We ran TASK on O-decorated Si dangling bond with three Si back-bonds near the nitrided SiO2/Si(001) interface (distance from interface 1 into the Si: 1.4 Å) (remark: one site in one model; one charge is only metastable; a lower structure may be missing; the passivant also bonds to other atoms; the defect moves or rebonds away from this site; the same calculation in HSE06 missed its lab check) and found that its (+1/0) charge transition level above the Si VBM is -0.06 eV.
When an undercoordinated Si site (one dangling bond, three bonds to Si) occupied by B instead of Si near the interface between a film of HfO2 and its Si(001) substrate (0.7 Å into the silicon from its lower (001) interface with HfO2 (interface 2)) is calculated with TASK (remark: one site in one model; the same calculation in HSE06 missed its lab check), the (0/-1) charge transition level above the Si VBM is 0.57 eV.
We ran HSE06 hybrid DFT on interstitial O near the interface of HfO2/SiO2 on Si(110) (2.3 Å into the amorphous HfO2 from interface 3, the second interface of SiO2 with HfO2, bonded to 3 Hf + 1 O at charge 0, bonded to 2 Hf at charge -2) (remark: one site in one model; one charge is only metastable; not converged with the cell's size; this method missed its lab check) and found that its (0/-2) charge transition level above the Si VBM is -0.57 eV, its (0/-2) charge transition level below the CBM of Si is 1.69 eV, its thermodynamic charge-state transition energy (0/-2) measured from the valence band top of amorphous HfO2 is 2.09 eV, its trap depth below the conduction band of amorphous HfO2, 0/-2 transition is 3.47 eV, its thermodynamic charge-state transition energy (0/-2) measured from the valence band top of amorphous SiO2 is 2.67 eV and its trap depth below the conduction band of amorphous SiO2, 0/-2 transition is 4.80 eV.
When a regular Si-Si bond near the Si4O5N2/Si(001) interface with an Cl atom added (distance from interface 1 into the Si: 1.0 Å) is calculated with r2SCAN meta-GGA (remark: one site in one model; the passivant doesn't stay bonded at the defect; the same calculation in HSE06 missed its lab check), the (+1/-1) charge transition level above the Si VBM is 0.32 eV.